First-principles data

With WC, we obtain for the B2 BeNi (110) surface (7.3 Å thin film) a density of states N(E) averaged over approximately EF ± 0.2 eV of 0.478 states/eV per atom. Calculations on the molybdenum (001) surface (6.3 Å thin film) with PBEsol yield a density of states N(E) averaged over approximately EF ± 0.2 eV of 1.297 states/eV per atom. Calculations on a (001) film of CoAl2 (about 8 Å thick, with Ga for the outermost Al) with PBEsol yield a density of states N(E) averaged over approximately EF ± 0.2 eV of 0.565 states/eV per atom, a spin polarization P close to the Fermi level of 3.03 % and a largest local magnetic moment (spin contribution) of 0.909 μB. Calculations on 2H-tantalum(IV) sulfide with MS2 yield a density of states N(E) averaged over approximately EF ± 0.2 eV of 0.738 states/eV per atom. Calculations on the (110) surface of Hf2ZrTi2N5 in I4/mmm (6.6 Å film) with PW91 yield a density of states N(E) averaged over approximately EF ± 0.2 eV of 0.374 states/eV per atom. Calculations on the TiTaGe₂Si₂ (110) surface in F222, no. 22 (8.4 Å thin film) with r2SCAN yield a density of states N(E) averaged over approximately EF ± 0.2 eV of 0.551 states/eV per atom. With RPBE, we obtain for rock-salt tantalum monocarbide a density of states N(E) averaged over approximately EF ± 0.2 eV of 0.311 states/eV per atom and an avg. Fermi velocity vF of 9.679 10⁵ m/s. With PBEsol, we obtain for a (0001)-cut slab of LaAu₃ (~7 Å thick, outermost La replaced by Cd) a density of states N(E) averaged over approximately EF ± 0.2 eV of 0.297 states/eV per atom. Calculations on LaScTe in P4/nmm, no. 129 with PBE yield a density of states N(E) averaged over approximately EF ± 0.2 eV of 0.908 states/eV per atom. With optB88-vdW, we obtain for the Al₂MnCu (110) surface in P4/mmm, no. 123 (4.0 Å thin film) a density of states N(E) averaged over approximately EF ± 0.2 eV of 0.531 states/eV per atom, a spin polarization P close to the Fermi level of -30.18 % and a largest local magnetic moment (spin contribution) of 3.182 μB. With LDA, we obtain for a two-dimensional structure of HfSTe in P3m1, no. 156 (3 monolayers) a density of states N(E) averaged over approximately EF ± 0.2 eV of 0.248 states/eV per atom. With r2SCAN, we obtain for a (001)-cut slab of AgCuSn (with a thickness of about 13 Å) a density of states N(E) averaged over approximately EF ± 0.2 eV of 0.448 states/eV per atom. With PBE, we obtain for the Pd₄Au₃Ag₂In₃ (010) surface in Imm2, no. 44 (12.6 Å thin film) (remark: doubtful) a density of states N(E) averaged over approximately EF ± 0.2 eV of 0.441 states/eV per atom. With LDA, we obtain for yttrium monochloride in R3̄m, no. 166 a density of states N(E) averaged over approximately EF ± 0.2 eV of 1.769 states/eV per atom and an avg. Fermi velocity vF of 0.839 10⁵ m/s. Calculations on the (010) surface of PtNiGeSi in P21/m (3.6 Å film) with PBEsol yield a density of states N(E) averaged over approximately EF ± 0.2 eV of 0.370 states/eV per atom. Calculations on the CoNiSi₂ (110) surface in Pmm2, no. 25 (8.6 Å thin film) with LDA yield a density of states N(E) averaged over approximately EF ± 0.2 eV of 0.550 states/eV per atom and a largest local magnetic moment (spin contribution) of 0.000 μB. With PBE, we obtain for the WNbSi₄ (001) surface in I4₁/amd, no. 141 (12.0 Å thin film) a density of states N(E) averaged over approximately EF ± 0.2 eV of 0.422 states/eV per atom. Calculations on a (100)-cut slab of vanadium dioxide (~9 Å thick, outermost O replaced by Se) with r2SCAN yield a density of states N(E) averaged over approximately EF ± 0.2 eV of 0.314 states/eV per atom, a spin polarization P close to the Fermi level of 80.31 % and a largest local magnetic moment (spin contribution) of 1.170 μB. With LDA, we obtain for the (100) surface of LaNi2Ge2 in I4/mmm (8.3 Å film) a density of states N(E) averaged over approximately EF ± 0.2 eV of 0.651 states/eV per atom. Calculations on the ordered Ba₀.₇₅Sr₀.₂₅ (110) surface in Fm3̄m, no. 225 (13.7 Å thin film) with PBEsol yield a density of states N(E) averaged over approximately EF ± 0.2 eV of 1.401 states/eV per atom. Calculations on a (010)-cut slab of ordered Hf₀.₅Zr₀.₅Si (thickness ≈ 11 Å, indices referred to the ordered cell, Ti substituted for the outermost Zr) with r2SCAN yield a density of states N(E) averaged over approximately EF ± 0.2 eV of 0.481 states/eV per atom, a spin polarization P close to the Fermi level of -11.23 % and a largest local magnetic moment (spin contribution) of 0.771 μB. With PBE, we obtain for the (001) surface of CrTe in Fm-3m (11.4 Å film) a density of states N(E) averaged over approximately EF ± 0.2 eV of 0.532 states/eV per atom, a spin polarization P close to the Fermi level of 98.76 % and a largest local magnetic moment (spin contribution) of 3.804 μB. With revPBE, we obtain for a (0001)-cut slab of gallium(III) phosphide (~13 Å thick, outermost Ga replaced by B) a density of states N(E) averaged over approximately EF ± 0.2 eV of 0.443 states/eV per atom. Calculations on the ordered W₀.₆Mo₀.₄ (010) surface in Fmmm, no. 69 (8.9 Å thin film) with PBEsol yield a density of states N(E) averaged over approximately EF ± 0.2 eV of 0.826 states/eV per atom.